Computed values

| Crystal | Space group | System | Method | Remark | Result |
|---|---|---|---|---|---|
| β-carborundum | - | Co_Si center, 3C polytype, charge 0, spin 1/2, about Cs symmetry, nucleus: Si with 4 C at 1.86 to 1.89 Å, 3.13 Å from the atom with the most spin | DD-PBE0 on HSE06 geometries | - | Voronoi spin population of the atom 0.015 electrons |
| Ta adatom on Mg(0001) | - | - | transition-state theory on RPBE with r2SCAN+rVV10's prefactor | the same calculation in r2SCAN+rVV10 missed its lab check on barriers; the prefactor is assumed, and may be tenfold off | exchange frequency per pathway with a surface atom at 25 °C 5000 s⁻¹; exchange frequency per pathway with a surface atom at 100 °C 250000 s⁻¹; exchange frequency per pathway with a surface atom at 250 °C 2.1e+07 s⁻¹; exchange frequency per pathway with a surface atom at 400 °C 2.4e+08 s⁻¹ |
| clean Cu(111) | - | C atom (bonded to 3 H and C; C-C 1.52 Å; one of 2 alike) of intact adsorbed Ti(OiPr)4, coverage 0.67 per nm² | r2SCAN on r2SCAN+rVV10 geometries | the hole is probably overscreened in this small cell; a charge-transfer final state, so the main line may lie higher | net Bader charge of the core-ionized carbon atom, core-hole charge included -1.18 e; number of electrons gained by the adsorbate on core-hole formation from Bader analysis, which overestimates the charge transfer 0.69 |
| rutile TiO2 | P42/mnm | Ru on Ti's site, charge 0, spin 1, about D2h symmetry, nucleus: Ru with 6 O at 1.94 to 2.00 Å, part of the defect and with the most spin | DD-PBE0 on HSE06 geometries | transition-metal guests' couplings missed their lab check; the orbital term is left out, and may be large | A_iso(¹⁰¹Ru) 69.7 MHz; ¹⁰¹Ru anisotropic hyperfine constant b (A∥ = a + 2b) -17.3 MHz |
| polar orthorhombic HfO₂ (space group Pca2_1) with 3.12% of the cations replaced by Mg and 6.25% by Ta | - | stress-free, one quasi-random Hf29Ta2MgO64 cell, uniform polarization reversal with the polar and spacer layers swapping roles | r2SCAN+rVV10 | - | V_TS per cation 34.93 Å³; calculated band gap (at the transition state) 4.63 eV |
| an O vacancy with added 2 H near the interface of Al2O3 on GaN(0001) | - | 0.8 Å into the amorphous Al2O3 from interface 1, the Ga face, (0001), of GaN against Al2O3 | HSE | one site in one model; this method missed its lab check | Fermi level position above the GaN VBM where the stable charge state changes between +2 and 0 2.28 eV |
| α-cristobalite SiO2(101) with 4.9 single silanols per nm² | - | C atom (in C4H10GaO3; bonded to 2 H, C and Ga; one of 2 alike) of the adsorbed product of the step O-GaEt2* + O3 → O-GaEt(CH2CH2-OOOH)* (earlier: GaEt3 binds at O-H and loses Et as C2H6), coverage 0.61 per nm² | r2SCAN+rVV10 | the product may have lower forms | bond distance R(C–H) 1.09 angstrom; carbon–carbon bond length 1.52 angstrom; bond distance R(C–Ga) 1.96 angstrom; height h above the top non-H atom of the adsorbate-free slab 1.7 angstrom |
| amorphous indium gallium zinc oxide with an atomic ratio of In:Ga:Zn = 3:1:1 | - | In atom (bonded to 6 O; 3.40 Å from the defect) at interstitial H (charge +1; as a hydroxyl; nearest metals Zn at 2.4 Å, In at 2.6 Å, In at 2.7 Å, In at 2.8 Å and In at 3.4 Å) | HSE06 on r2SCAN geometries | such values missed their lab check, which had only other elements; a learned potential made the glass | ¹¹⁵In quadrupolar coupling constant C_Q 258 MHz |
| [Sn(C₃H₂O₄)(OH)]- in aqueous media | - | distorted trigonal pyramidal, singlet, ligand bound by 2 carboxyl O; ligand, in any protonation state: malonate | ωB97M-V/SMD//B3LYP-D4 with no outer waters | - | Wiberg bond index (WBI) for Sn–O(carboxyl) 0.42; Wiberg bond order of the Sn–hydroxide bond 0.64 |
| gas-phase abstraction reaction of O atoms with Hf(CH₃O)₄ to give Hf(CH₃O)₃(HCHO) and OH | - | - | ωB97M-V//ωB97X-D3(BJ) | this method missed its lab check on transition metals' reaction enthalpies | ΔH_rxn at 298 K -37.5 kJ mol⁻¹; Δ_rG(100 °C, 1 bar) -60.1 kJ mol⁻¹; Δ_rG(200 °C, 1 bar) -66.7 kJ mol⁻¹; Δ_rG(300 °C, 1 bar) -73.5 kJ mol⁻¹; Δ_rG(400 °C, 1 bar) -80.3 kJ mol⁻¹ |
| bare W(110) | - | band of the C-H stretch of CH bonded to two C and three W (one mode per cell) at the reacting site after the step RuCp2 → Ru(C5H5)* + C5H5*, 1.1 nm² cell | GGA-PBEsol | the product may have lower forms | avg. bond length (stretching bonds) 1.125 angstrom |
| Si-Ge bond breaking by HF(aq) in SiGe modeled as a SiH₂(GeH₃)-GeH₃ cluster | - | no further explicit waters, etchant at 1 mol/L, direct path with no adduct | ωB97M-V/SMD//B3LYP-D4 | this method missed its lab check | ΔE_el(separated reactants → reactant complex) -8.2 kJ mol⁻¹; relative electronic energy of the TS (Si-F formation, Si-Ge cleavage, one H transfer) vs. separated reactants 162.5 kJ mol⁻¹; electronic energy of the product complex relative to the isolated reactants -95.5 kJ mol⁻¹ |